Task: estimate the PBEsol result for the (100) face of orthorhombic TaMo in No. 65 (11.2 Å thick).
Answer: electronic density of states near the Fermi level (within about 0.2 eV) 1.167 states/eV per atom

Task: estimate the PET-OMat-S (machine-learned potential) result for Sb substituting for Sn (8-fold site) in shandite-type Ni3Sn2S2 in R-3m (1 in 8).
Answer: substitution energy 0.50 eV

Task: estimate the Stillinger-Weber (force field) result for Zn3CdTe4 in P-43m.
Answer: atomic volume 29.7 Å³/atom

Task: estimate the PBE result for Pb replacing In in trigonal InAlAsSb in No. 156 (1 out of 9) (remark: doubtful).
Answer: total magnetic moment per cell 0.242 μB and largest local magnetic moment (spin contribution) 0.039 μB

Q: What does PBE give for a (111) film of PtSn2 (about 11 Å thick, with Ag for the outermost Sn)?
A: The WF is 4.32 eV.

Q: What does PET-OMat-S (machine-learned potential) give for the (001) face of orthorhombic ZrTa2C3 in No. 71 (4.8 Å thick)?
A: The surface energy γ is 3.55 J m-2.

Q: What does PBE give for the (100) surface of CdZn2S3 in I-4m2 (5.9 Å film)?
A: The ionization potential (IP) is 5.87 eV.

Task: estimate the WC result for the (11-20) face of rhombohedral Ti3NbN4 in No. 166 (4.5 Å thick) (remark: doubtful: it includes the strain energy of another functional's geometry).
Answer: surface energy γ 3.05 J m-2